First-principles data

Σ19(116) grain boundary in Cu with S for its roomy atom and S for its tight atom; PET-MAD (a learned potential); average segregation energy per defect 0.177 eV; grain boundary excess volume 1.05 Å